Simulation summary

Task: estimate the transition-state theory on rev-vdW-DF2//r2SCAN+rVV10 result for the reaction O-H* + Hf(NMe2)4 → O-Hf(NMe2)3* + HNMe2 (Hf(NMe2)4 = tetrakis(dimethylamido)hafnium) at a full inhibitor layer of (dimethylamino)trimethylsilane (bound by SiMe3(NMe2) + H* → SiC3H9* + C2H7N; 0.7 per nm²) on methylated a-SiO2 (SiOCH model) with 2.8 Si-CH3 and 1.4 OH per nm² (1.45 nm² cell, gas at 10 Pa) (remark: not checked against measurements; from a constrained structure, not a true saddle; one patch of a glass that a learned potential made; the slab may have a lower form; the top may be a constrained point on the way into the layer; with estimated vibrations).
Answer: Arrhenius activation energy at 250 °C, relative to the adsorbed state 0.64 eV, lg(k/s⁻¹) for the reaction starting from the adsorbed state, 250 °C 3.8, log10(k_−1/s⁻¹) for the reverse step at 250 °C 0.1 and log10 of the fraction of impinging molecules that react at 250 °C -9.0

Task: estimate the transition-state theory on rev-vdW-DF2//r2SCAN+rVV10 result for the reaction O-H* + MoCp2H2 → O-MoH2(C5H5)* + CpH (MoCp2H2 = bis(cyclopentadienyl)dihydridomolybdenum) at a full inhibitor layer of bis(dimethylamino)dimethylsilane (bound by SiMe2(NMe2)2 + H* → SiC4H12N* + C2H7N; 1.8 per nm²) on amorphous Al2O3 with 7.2 OH per nm² (1.11 nm² cell, gas at 10 Pa) (remark: not checked against measurements; one patch of a glass that a learned potential made; the slab has a lower form; with estimated vibrations).
Answer: Arrhenius activation energy at 250 °C, relative to the adsorbed state 2.51 eV, lg(k/s⁻¹) for the reaction starting from the adsorbed state, 250 °C -11.9, log10(k_−1/s⁻¹) for the reverse step at 250 °C 5.8 and log10 of the fraction of impinging molecules that react at 250 °C -24.8

Task: estimate the transition-state theory on optB88-vdW//r2SCAN+rVV10 result for the reaction aniline → NHPh* + H* (by N-H scission, on the surface's metal atoms) on W(110), with half a layer of O in threefold hollows (2×1) (1.13 nm² cell, gas at 10 Pa) (remark: r2SCAN+rVV10 missed its lab check on sticking probabilities; with estimated vibrations).
Answer: Arrhenius activation energy at 250 °C, relative to the adsorbed state 1.01 eV, lg(k/s⁻¹) for the reaction starting from the adsorbed state, 250 °C 3.0, log10(k_−1/s⁻¹) for the reverse step at 250 °C -0.9 and log10 of the fraction of impinging molecules that react at 250 °C -3.6

Q: What does transition-state theory on HSE06-D3(BJ)//r2SCAN+rVV10 give for the reaction Mo(CO)6 → Mo(CO)5* + CO at a full inhibitor layer of butylamine (bound by BuNH2 → C4H11N*; 1.7 per nm²), less one molecule per cell, on amorphous Si3N4 with surface densities of 4.3 NH2 and 4.3 NH per nm² (1.16 nm² cell, gas at 10 Pa) (remark: not checked against measurements; its edge-sharing tetrahedra may be unusually reactive; one patch of a glass that a learned potential made; the slab has a lower form; with estimated vibrations)?
A: The Arrhenius activation energy at 250 °C, relative to the adsorbed state is 1.20 eV, the lg(k/s⁻¹) for the reaction starting from the adsorbed state, 250 °C is 0.7, the log10(k_−1/s⁻¹) for the reverse step at 250 °C is 6.5 and the log10 of the fraction of impinging molecules that react at 250 °C is -10.1.

Task: estimate the transition-state theory on r2SCAN+rVV10 result for the reaction Ta(NMe2)5 → C10H29N5Ta* + H* (by C-H scission; Ta(NMe2)5 = pentakis(dimethylamido)tantalum) at a full inhibitor layer of bis(dimethylamino)dimethylsilane (bound by SiMe2(NMe2)2 → SiC6H17N2* + ½ H2; 1.9 per nm²), less one molecule per cell, on bare Ru(0001) (1.57 nm² cell, gas at 10 Pa) (remark: not checked against measurements; with estimated vibrations).
Answer: Arrhenius activation energy at 250 °C, relative to the adsorbed state 0.28 eV, log₁₀ of the Arrhenius prefactor for the surface reaction starting from the adsorbed state, in s⁻¹, at 250 °C 9.6, lg(k/s⁻¹) for the reaction starting from the adsorbed state, 250 °C 6.9, log10(k_−1/s⁻¹) for the reverse step at 250 °C 6.4 and log10 of the fraction of impinging molecules that react at 250 °C -1.8

Q: What does transition-state theory on rev-vdW-DF2//r2SCAN+rVV10 give for the reaction N-H* + RuO4 → N-RuO3(OH)* on TiN(111) with NH adsorbed at full coverage in the would-be N positions of the next layer (0.93 nm² cell, gas at 10 Pa) (remark: this method missed its lab check on sticking probabilities; a structure isn't fully relaxed; includes a rearrangement of the surface)?
A: The Arrhenius activation energy at 250 °C, relative to the adsorbed state is 0.81 eV, the lg(k/s⁻¹) for the reaction starting from the adsorbed state, 250 °C is 4.4 and the log10(r_fwd / s⁻¹) per site at 250 °C, reverse reaction neglected is 4.0.

Task: estimate the transition-state theory on r2SCAN+rVV10 result for the reaction Ru(EtCp)2 → C14H17Ru* + H* (by C-H scission; Ru(EtCp)2 = bis(ethylcyclopentadienyl)ruthenium) at a full inhibitor layer of pyridine (bound by pyridine → C5H4N* + ½ H2; 4.7 per nm²), less one molecule per cell, on bare copper(111) (1.48 nm² cell, gas at 10 Pa) (remark: not checked against measurements; an unconfirmed saddle; with estimated vibrations).
Answer: Arrhenius activation energy at 250 °C, relative to the adsorbed state 1.82 eV, log₁₀ of the Arrhenius prefactor for the surface reaction starting from the adsorbed state, in s⁻¹, at 250 °C 13.9, lg(k/s⁻¹) for the reaction starting from the adsorbed state, 250 °C -3.7, log10(k_−1/s⁻¹) for the reverse step at 250 °C 7.5 and log10 of the fraction of impinging molecules that react at 250 °C -14.4